{"formula": "ordered CdSe0.5Te0.5", "sg": "R3m", "case": "uniaxially strained by -2% along [0001]", "xc": "DFT (r2SCAN)", "E(ε) − E(0) [meV per atom]": 2.327, "uniaxial stress (tension positive) [GPa]": -1.071}
{"formula": "AlN", "sg": "F-43m", "case": "+2% biaxial strain in (001), no Poisson relaxation", "xc": "DFT (PBEsol)", "E(ε) − E(0) [meV per atom]": 11.10, "average in-plane stress (σxx + σyy)/2 (tensile > 0) [GPa]": 8.233}
{"formula": "thortveitite-type In2Ge2O7", "sg": "C2/m", "case": "+2.4% shear strain between [100] and [010]", "xc": "SCAN+rVV10", "E(ε) − E(0) [meV per atom]": 0.317, "τ [GPa]": 1.087}
{"formula": "ordered LiIn0.5Al0.5Se0.5S1.5", "sg": "P1", "case": "+1.6% biaxial strain in (001), no Poisson relaxation", "xc": "DFT (r2SCAN)", "E(ε) − E(0) [meV per atom]": 2.972, "average in-plane stress (σxx + σyy)/2 (tensile > 0) [GPa]": 1.297}
{"formula": "BaCaAs2", "sg": "P-6m2", "case": "-1% uniaxial strain along [1-100]", "xc": "DFT (LDA)", "E(ε) − E(0) [meV per atom]": 0.528, "uniaxial stress (tension positive) [GPa]": -0.571}
{"formula": "wurtzite AlP", "sg": "P63mc", "case": "+2% biaxial strain in the (0001) plane", "xc": "PET-OMat-S (machine-learned potential)", "E(ε) − E(0) [meV per atom]": 9.570, "average in-plane stress (σxx + σyy)/2 (tensile > 0) [GPa]": 3.546}
{"formula": "Co3Si", "sg": "P6_3/mmc", "case": "+2% equibiaxial strain in (10-10)", "xc": "PET-MAD-S 1.6 (machine-learned potential)", "E(ε) − E(0) [meV per atom]": 11.58, "average in-plane stress (σxx + σyy)/2 (tensile > 0) [GPa]": 8.938}
{"formula": "ordered AlP0.5Sb0.5", "sg": "P-4m2", "case": "+1% equibiaxial strain in (110)", "xc": "optPBE-vdW", "E(ε) − E(0) [meV per atom]": 1.494, "average in-plane stress (σxx + σyy)/2 (tensile > 0) [GPa]": 0.956}